When the β-Al0.25In0.25Ga1.5O3/β-Ga2O3 heterojunction, strained to β-Al0.25Ga1.75O3 (001) is calculated with a dielectric-dependent hybrid + spin-orbit coupling, the CBO (β-Ga2O3 − β-Al0.25In0.25Ga1.5O3) is 0.013 eV, the computed energy gap of β-Al0.25In0.25Ga1.5O3 is 5.082 eV and the computed energy gap of β-Ga2O3 is 5.102 eV.

When the InAs/Hg0.4375Cd0.0625Mg0.5S0.4375Te0.5625 heterojunction, strained to InAs (110) is calculated with HSE06 + spin-orbit coupling (remark: this method failed a lab check: barrier for electrons), the CBO (Hg0.4375Cd0.0625Mg0.5S0.4375Te0.5625 − InAs) is 0.578 eV.

When the K0.5Ag0.5Nb0.5Sb0.5O3/KNbO3 heterojunction, strained to KNbO3 (001) is calculated with a dielectric-dependent hybrid + spin-orbit coupling (remark: this method failed a lab check: barrier for electrons), the CBO (KNbO3 − K0.5Ag0.5Nb0.5Sb0.5O3) is -1.127 eV.

When Si0.25Ge0.75/Si0.125Ge0.84375Sn0.03125 on Si0.25Ge0.75(001) is calculated with HSE06 + spin-orbit coupling, the CBO (Si0.125Ge0.84375Sn0.03125 − Si0.25Ge0.75) is 0.045 eV, the VBO (Si0.25Ge0.75 − Si0.125Ge0.84375Sn0.03125) is -0.202 eV, the computed energy gap of Si0.25Ge0.75 is 0.925 eV and the computed energy gap of Si0.125Ge0.84375Sn0.03125 is 0.768 eV.

When Si0.03125Ge0.875Sn0.09375/Ge on Ge(001) is calculated with HSE06 + spin-orbit coupling, the CBO (Ge − Si0.03125Ge0.875Sn0.09375) is 0.041 eV, the VBO (Si0.03125Ge0.875Sn0.09375 − Ge) is 0.182 eV, the computed energy gap of Si0.03125Ge0.875Sn0.09375 is 0.492 eV and the computed energy gap of Ge is 0.716 eV.

When the GaAs/Al0.5625Ga0.4375As0.5625P0.4375 heterojunction, strained to GaAs (001) is calculated with HSE06 + spin-orbit coupling, the CBO (Al0.5625Ga0.4375As0.5625P0.4375 − GaAs) is 0.109 eV, the VBO (GaAs − Al0.5625Ga0.4375As0.5625P0.4375) is 0.455 eV, the computed energy gap of GaAs is 1.304 eV and the computed energy gap of Al0.5625Ga0.4375As0.5625P0.4375 is 1.868 eV.

When In0.125Ga0.875N/In0.125Al0.875N on GaN(0001) is calculated with HSE06 + spin-orbit coupling, the CBO (In0.125Al0.875N − In0.125Ga0.875N) is 0.987 eV, the computed energy gap of In0.125Ga0.875N is 2.746 eV and the computed energy gap of In0.125Al0.875N is 4.338 eV.

When the GaPSb (62.5% Sb)/InGaAs (56.25% In) heterojunction, strained to InP (001) is calculated with HSE06 + spin-orbit coupling, the CBO (In0.5625Ga0.4375As − GaP0.375Sb0.625) is -0.751 eV, the VBO (GaP0.375Sb0.625 − In0.5625Ga0.4375As) is 0.373 eV, the computed energy gap of GaP0.375Sb0.625 is 0.979 eV and the computed energy gap of In0.5625Ga0.4375As is 0.601 eV.

When the Al0.9375Ga0.0625As0.5625P0.4375/GaAs heterojunction, strained to GaAs (001) is calculated with HSE06 + spin-orbit coupling, the CBO (GaAs − Al0.9375Ga0.0625As0.5625P0.4375) is 0.085 eV, the VBO (Al0.9375Ga0.0625As0.5625P0.4375 − GaAs) is -0.695 eV, the computed energy gap of Al0.9375Ga0.0625As0.5625P0.4375 is 1.914 eV and the computed energy gap of GaAs is 1.304 eV.

When GaSb/In0.9375Ga0.0625As0.8125P0.1875 on GaSb(110) is calculated with HSE06 + spin-orbit coupling, the CBO (In0.9375Ga0.0625As0.8125P0.1875 − GaSb) is -0.908 eV, the VBO (GaSb − In0.9375Ga0.0625As0.8125P0.1875) is 0.628 eV, the computed energy gap of GaSb is 0.593 eV and the computed energy gap of In0.9375Ga0.0625As0.8125P0.1875 is 0.313 eV.

When the Mg0.125Cd0.1875Zn0.6875O/Mg0.25Cd0.0625Zn0.6875O heterojunction, strained to Cd0.1875Zn0.8125O (0001) is calculated with HSE06 + spin-orbit coupling, the CBO (Mg0.25Cd0.0625Zn0.6875O − Mg0.125Cd0.1875Zn0.6875O) is 0.431 eV, the computed energy gap of Mg0.125Cd0.1875Zn0.6875O is 2.283 eV and the computed energy gap of Mg0.25Cd0.0625Zn0.6875O is 2.888 eV.

When the AlSb/InAlAs (93.75% In) heterojunction, strained to GaSb (001) is calculated with HSE06 + spin-orbit coupling, the CBO (In0.9375Al0.0625As − AlSb) is -1.316 eV, the VBO (AlSb − In0.9375Al0.0625As) is 0.219 eV, the computed energy gap of AlSb is 1.456 eV and the computed energy gap of In0.9375Al0.0625As is 0.359 eV.